{"compound": "monoclinic AlIn₂N₄Sc", "space_group": "P2/m", "method": "PBEsol", "polycrystalline transverse sound velocity [km s⁻¹]": 4.216, "θ_D from elastic constants [K]": 623.1}
{"compound": "Cs2PdO2", "space_group": "Cmc21", "method": "PBEsol", "polycrystalline transverse sound velocity [km s⁻¹]": 1.614, "θ_D from elastic constants [K]": 199.1}
{"compound": "PbGe2Te3", "space_group": "Cm", "method": "r2SCAN", "polycrystalline transverse sound velocity [km s⁻¹]": 1.589, "θ_D from elastic constants [K]": 166.8}
{"compound": "monoclinic Ag₂LiNbS₂Se₂", "space_group": "P2", "method": "PET-OMat-S (machine-learned potential)", "polycrystalline transverse sound velocity [km s⁻¹]": 1.702, "θ_D from elastic constants [K]": 182.9}
{"compound": "triclinic Cd₂Mg₃Se₆Zn", "space_group": "P1", "method": "PBEsol", "polycrystalline transverse sound velocity [km s⁻¹]": 1.934, "θ_D from elastic constants [K]": 218.3}
{"compound": "orthorhombic Ga₄InSb₃Te₃", "space_group": "Pmm2", "method": "PET-OMat-S (machine-learned potential)", "polycrystalline transverse sound velocity [km s⁻¹]": 1.707, "θ_D from elastic constants [K]": 175.6}
{"compound": "monoclinic Mg₂O₆TiZr", "space_group": "C2/m", "method": "PBEsol", "polycrystalline transverse sound velocity [km s⁻¹]": 4.521, "θ_D from elastic constants [K]": 677.7}
{"compound": "Li2SrI4", "space_group": "C2/m", "method": "PBEsol", "polycrystalline transverse sound velocity [km s⁻¹]": 1.039, "θ_D from elastic constants [K]": 103.6}